Simulation summary

Crystal & Space group & Method & Result \\
\hline
Hg$_{6}$(B$_{3}$O$_{6}$)(BO$_{3}$) & R3 & DFT-HSE06 & computed band gap 3.88 eV \\
tetragonal Br₆CrCs₂Mn & I4/mmm, #139 & r2SCAN+U+rVV10 & largest atomic moment 4.50 μB; magnetisation 0.34 T; lead of parallel spins over the best other order 5 meV per magnetic atom \\
YCuS$_{2}$ & P3m1 & r2SCAN+rVV10 & change of the mean refractive index with pressure 12.07 10⁻³ per GPa; largest stress-optic coefficient 29.1 per TPa; largest acousto-optic figure of merit for longitudinal sound 14.22 10⁻¹⁵ s³/kg; largest Brillouin figure n⁷p²/ρv 1444 10⁻⁹ m² s/kg \\
InGaSe3 & P61 & DFT-r2SCAN & electronic permittivity 6.68; lowest optical vibration at Γ 29 cm⁻¹; highest vibration at Γ, with the longitudinal shift 279 cm⁻¹ \\